{"formula": "Cu2Co2PtAl5", "sg": "C2/m, monoclinic", "xc": "DFT (PBEsol)", "mean Cu-site bond distance (CN = 14) [Å]": 2.706}
{"formula": "CuPd4Se", "sg": "C2/m, monoclinic", "xc": "DFT (r2SCAN)", "mean Cu-site bond distance (CN = 14) [Å]": 2.889}